Computed values

Calculations on Ca3SeC3 (Cmmm) with r²SCAN yield a lattice constant a of 5.548 Å, a lattice constant b of 10.84 Å, a lattice constant c of 4.898 Å, a density of 2.652 g/cm³, a mean distance to the nearest neighbour of 1.998 Å and a mean distance from C to its nearest neighbour of 1.325 Å.